First-principles data

| formula | space group | system | functional | remark | result |
|---|---|---|---|---|---|
| TaNbS4 | Pmma | - | r2SCAN+rVV10 | - | volume per atom 19.6 Å³/atom |
| KSrNbVO6 | No. 70 | (1 0 0) slab | r²SCAN | may be polar | surface energy γ 0.97 J m⁻² |
| Ni2WO5 | No. 2 | - | r2SCAN+U | - | volume per atom 11.9 Å³/atom |
| Li6O2(O2) | P3112 | - | r²SCAN | - | magnetic moment per atom 0.00 μ_B/atom |
| Ga2V2S5 | No. 160 | start: r²SCAN | DFT (r2SCAN) | - | r2SCAN mean-field band gap underlying one-shot GW 0.72 eV |
| GaSi2Sb | No. 166 | - | r2SCAN+rVV10 | - | D_calc 4.29 g/cm³; energy relative to competing phases 144 meV/atom; E_coh 3.82 eV atom⁻¹; density of states at the Fermi level 0.04 per eV per atom |
| Gd3Y5O12 | No. 1 | - | HSE | - | computed smallest valence-to-conduction band separation at the same k-point 5.44 eV |
| Li2Sc4HfV2N8 | No. 156 | double counting: fixed, bands: r2scan, kelvin: 600 | r2SCAN+DMFT at 600 K with a fixed double counting | - | share of the density of states projected onto magnetic ions at the poorer gap edge in dynamical mean-field theory (0 if there is no gap or a wide band sets it) 0.00 % |
| LaTh3Co2C4H2 | No. 5 | - | r²SCAN | - | B0 131 GPa |
| ordered Hg0.5Cd0.5Se | No. 122 | - | HSE06+D3 | - | volume per atom 27.9 Å³/atom |
| NbSbSe4 | No. 15 | - | r2SCAN+rVV10 | - | magnetic moment per atom 0.00 μ_B/atom |
| MnSb2 | Pa-3 | (100) surface | r²SCAN | - | surface energy γ 0.51 J m⁻² |